Simulation summary

Hf2GaN in No. 194
functional: r2SCAN
shear modulus: 112 GPa
Young's modulus: 276 GPa

YMn2Ga5 in No. 139
functional: r2SCAN
shear modulus: 60 GPa
Young's modulus: 145 GPa

NiCoO3 in No. 148
functional: r2SCAN
shear modulus: 112 GPa
Young's modulus: 290 GPa

Sc2TiIr5B2 in P4/mbm
functional: r2SCAN
shear modulus: 135 GPa
Young's modulus: 344 GPa